PBEsol gives Mo2Ta2AsP3 (space group Cm, monoclinic) a DOS within ~0.4 eV of E_F of 0.353 states/eV per atom.